DFT results

1. CaAgZnIn (F-43m): DFT (r2SCAN) electrons per atom (filled shells, Ag 4d) 9.9, band centre from the Fermi level (filled shells, Ag 4d) -5.12 eV, electrons per atom (filled shells, Zn 3d) 10, band centre from the Fermi level (filled shells, Zn 3d) -7.53 eV, electrons per atom (filled shells, In 5s) 1.5, band centre from the Fermi level (filled shells, In 5s) -5.72 eV
2. Mo₄N₃ (Imm2): DFT (r2SCAN) electrons per atom (filled shells, Mo 4d) 4.7, band centre from the Fermi level (filled shells, Mo 4d) -3.64 eV, electrons per atom (filled shells, N 2p) 4.0, band centre from the Fermi level (filled shells, N 2p) -6.12 eV
3. LiSrGdSe₃ (C2/m): r²SCAN+rVV10 electrons per atom (filled shells, Gd 5d) 1.9, electrons per atom (filled shells, Gd 4f) 7.1, band centre from the valence band top (filled shells, Gd 4f) -4.51 eV, electrons per atom (filled shells, Se 4p) 5.0, band centre from the valence band top (filled shells, Se 4p) -1.73 eV
4. Gd₃Os₄Ge₁₃ (Pm-3n): DFT (r2SCAN) electrons per atom (filled shells, Ge 4s) 1.4, band centre from the Fermi level (filled shells, Ge 4s) -8.50 eV, electrons per atom (filled shells, Ge 4p) 2.6, band centre from the Fermi level (filled shells, Ge 4p) -3.45 eV
5. Rh₂Pd₁₃ (P-1): DFT (r2SCAN) electrons per atom (filled shells, Rh 4d) 8.1, band centre from the Fermi level (filled shells, Rh 4d) -2.65 eV, electrons per atom (filled shells, Pd 4d) 9.2, band centre from the Fermi level (filled shells, Pd 4d) -2.70 eV
6. LiAc₃Mn₂O₉ (P-3m1): r²SCAN+U electrons per atom (filled shells, O 2p) 4.8, band centre from the valence band top (filled shells, O 2p) -2.02 eV
7. ZnV2O(PO4)2 (Pnma): r²SCAN+U electrons per atom (filled shells, Zn 3d) 10, band centre from the valence band top (filled shells, Zn 3d) -6.76 eV, electrons per atom (filled shells, V 3d) 3.1, band centre from the valence band top (filled shells, V 3d) -2.37 eV, electrons per atom (filled shells, P 3p) 1.0, band centre from the valence band top (filled shells, P 3p) -7.25 eV
8. ordered Hf₀.₅Ti₁.₅InC (P3m1): DFT (r2SCAN) electrons per atom (filled shells, Hf 5d) 3.0, electrons per atom (filled shells, Ti 3d) 2.8, band centre from the Fermi level (filled shells, Ti 3d) -2.19 eV, electrons per atom (filled shells, In 5s) 1.2, band centre from the Fermi level (filled shells, In 5s) -5.41 eV, electrons per atom (filled shells, In 5p) 2.3
9. La₂Mg₃Cu₂Al (Cm): DFT (r2SCAN) electrons per atom (filled shells, La 5d) 2.8, band centre from the Fermi level (filled shells, La 5d) -1.86 eV, electrons per atom (filled shells, La 4f) 0.2, band centre from the Fermi level (filled shells, La 4f) -1.40 eV, electrons per atom (filled shells, Cu 3d) 9.7, band centre from the Fermi level (filled shells, Cu 3d) -3.43 eV
10. PbIn₂Cl₄ (Pbam): r²SCAN+rVV10 electrons per atom (filled shells, Cl 3p) 5.4, band centre from the valence band top (filled shells, Cl 3p) -3.02 eV
11. Ru3GaGe2 (P4/mmm): DFT (r2SCAN) electrons per atom (filled shells, Ge 4s) 1.2, band centre from the Fermi level (filled shells, Ge 4s) -9.80 eV, electrons per atom (filled shells, Ge 4p) 2.5, band centre from the Fermi level (filled shells, Ge 4p) -4.69 eV
12. Ba4MnSb4 (P42/nmc): r²SCAN+rVV10 electrons per atom (filled shells, Sb 5p) 4.6, band centre from the Fermi level (filled shells, Sb 5p) -1.14 eV